## cubic nickel palladium selenide (Ni₂PdSe₄) in #227
r2SCAN+SOC results
orbital moments (spins along a, Ni): 0.010 μB
orbital moments (spins along a, Pd): 0.006 μB

## rhombohedral intermetallic Pd₃In₂Bi₂ in #166
HSE06 hybrid DFT results
theoretical band gap: 0.00 eV

## triclinic C₁₆H₁₂N₂S₄ in #2
r2SCAN+rVV10 results
nearest neighbours (C–H): 1.08 Å
nearest neighbours (C–N): 1.30 Å
nearest neighbours (C–C): 1.39 Å
nearest neighbours (C–S): 1.66 Å

## Sr3Fe3TaSi2O14 in P321
r2SCAN+U results
gap slope with pressure: -8.0 meV/GPa
theoretical gap slope with log volume: 0.77 eV
theoretical least direct gap slope with log volume: 0.44 eV
log moment slope with log volume: 0.08
hydrostatic bulk modulus: 97.3 GPa

## monoclinic intermetallic Hf₂Ru₃Ga₂ in #12
r2SCAN meta-GGA results
interband ε2 (3 eV): 18
interband ε2 (5 eV): 12

## Tb5Ir4Ge10 in P4/mbm
r2SCAN meta-GGA results
states at the Fermi level: 0.34 per eV per atom

## orthorhombic barium nickel fluoride (BaNiF₄) in #36
HSE06 hybrid DFT results
theoretical band gap: 6.17 eV

## monoclinic potassium indium neptunium bromide (K₂InNpBr₆) in #14
r2SCAN+U results
energy above hull: 38 meV/atom
density: 4.05 g/cm³

## orthorhombic intermetallic V₂CrPd₆ in #69
r2SCAN meta-GGA results
nearest neighbours (V–Pd): 2.68 Å
nearest neighbours (Cr–Pd): 2.69 Å

## tetragonal intermetallic Co₅Ir₄ in #139
r2SCAN meta-GGA results
log moment slope with log volume: 1.34
hydrostatic bulk modulus: 268 GPa

## tetragonal intermetallic La₆SnBi in #123
r2SCAN meta-GGA results
states at Fermi level with spin-orbit coupling: 1.30 per eV per atom

## Cs2Li2ZnF6 in R-3m
r2SCAN+SOC results
r2SCAN gap with the coupling: 6.20 eV

## tetragonal intermetallic Hf₄GaAl in #124
r2SCAN meta-GGA results
electrons per atom (filled shells, Hf 5d): 3.0
band centre from the Fermi level (filled shells, Hf 5d): -1.20 eV
electrons per atom (filled shells, Ga 4s): 1.0
band centre from the Fermi level (filled shells, Ga 4s): -6.61 eV
electrons per atom (filled shells, Ga 4p): 2.5
band centre from the Fermi level (filled shells, Ga 4p): -2.42 eV

## tetragonal intermetallic SrNiAuSn₂ in #129
r2SCAN meta-GGA results
electrons per atom (filled shells, Sn 5p): 3.2
band centre from the Fermi level (filled shells, Sn 5p): -2.78 eV

## trigonal LiPtTeO₆ in #163
r2SCAN meta-GGA results
mean spins with what they induce (Pt): 0.99 μB

## cubic Hg₂Zn₂OF₆ in #227
r2SCAN meta-GGA results
bulk modulus: 114 GPa

## monoclinic cadmium gallium bromide (CdGaBr₅) in #15
r2SCAN+rVV10 results
electron mass (at 3° from the normal to the ab plane): 0.25 m_e
electron mass (at 3° from a): 0.36 m_e
electron mass (along b): 0.42 m_e

## rhombohedral AcMo(BO₃)₂ in #148
r2SCAN+U results
site moments (Mo): 1.81 μB

## SrIn2P2 in R-3m
r2SCAN+rVV10 results
nearest neighbours (In–P): 2.63 Å
nearest neighbours (Sr–P): 3.06 Å

## tetragonal CeSeF in #129
r2SCAN shifted to the HSE06 gap results
theoretical onset above band gap: 0.03 eV
onset of direct absorption at 10 per μm: 3.59 eV
direct absorption at 589 nm: 2.5 per μm
efficiency of an ideal solar cell 0.5 μm thick by direct absorption: 21.2 %

## triclinic C₁₆H₁₀BrNO₃ in #2
r2SCAN+rVV10 shifted to the HSE06 gap results
refractive index at long wavelengths: 1.93
electronic permittivity: 3.71
refractive index at 589 nm: 2.04
birefringence at long wavelengths: 0.625
birefringence at 589 nm: 0.787
Abbe number: 7.9

## orthorhombic calcium lanthanum sulfide (Ca₃LaS₄) in #65
r2SCAN meta-GGA results
states at the Fermi level per eV per atom of its element (Ca 3d): 0.24
states at the Fermi level per eV per atom of its element (La 5d): 0.90
states at the Fermi level per eV per atom of its element (La 4f): 0.10
states at the Fermi level per eV per atom of its element (S 3p): 0.033

## tetragonal YAcO₂S in #99
r2SCAN meta-GGA results
mean electron mass: 0.93 m_e

## Y4GeSi3 in Pmm2
r2SCAN meta-GGA results
resistivity times mean free path along worst axis: 71.4 ×10⁻¹⁶ Ω m²

## hexagonal erbium zinc phosphide (ErZn₃P₃) in #194
r2SCAN shifted to the HSE06 gap results
refractive index at 589 nm (across c): 3.96
refractive index at 589 nm (along c): 3.99

## cubic Sr₃In₂Ge₃O₁₂ in #230
r2SCAN meta-GGA results
elastic constant (C11): 224 GPa
elastic constant (C12): 77.1 GPa
elastic constant (C44): 54.3 GPa

## tetragonal intermetallic HfZrPdAu in #99
r2SCAN meta-GGA results
mean Bader basin volume (Hf): 16.7 Å³
mean Bader basin volume (Zr): 16.6 Å³
mean Bader basin volume (Pd): 19.8 Å³
mean Bader basin volume (Au): 22.3 Å³

## Sc2PdGa8 in P4/mmm
r2SCAN meta-GGA results
elastic constant (C11): 155 GPa
elastic constant (C12): 38.8 GPa
elastic constant (C13): 67.4 GPa
elastic constant (C33): 154 GPa
elastic constant (C44): 39.1 GPa
elastic constant (C66): 24.6 GPa

## orthorhombic Zr₃BBi in #63
r2SCAN meta-GGA results
plasma frequency: 3.31 eV
rms Fermi velocity: 4.19 ×10⁵ m/s
resistivity times mean free path: 19.5 ×10⁻¹⁶ Ω m²
lowest plasma frequency: 2.90 eV
highest plasma frequency: 4.00 eV
resistivity times mean free path along best axis: 13.6 ×10⁻¹⁶ Ω m²

## orthorhombic intermetallic Ni₅Ga₂Al in #65
r2SCAN meta-GGA results
plasma frequency: 4.23 eV
rms Fermi velocity: 4.21 ×10⁵ m/s
resistivity times mean free path: 12.6 ×10⁻¹⁶ Ω m²
lowest plasma frequency: 3.41 eV
highest plasma frequency: 4.80 eV
resistivity times mean free path along best axis: 10.3 ×10⁻¹⁶ Ω m²

## rhombohedral ScHCl in #166
r2SCAN+rVV10 results
shear modulus: 22.8 GPa
Young's modulus: 57.6 GPa
Poisson ratio: 0.26
density: 2.95 g/cm³
hydrostatic bulk modulus: 34.9 GPa
universal anisotropy index: 2.9

## monoclinic yttrium ruthenium silicide (YRuSi₂) in #11
r2SCAN meta-GGA results
absorption of a small sphere in water (400 to 700 nm): 13 μm²/μm³
absorption of a small sphere in water (700 to 1350 nm): 7.5 μm²/μm³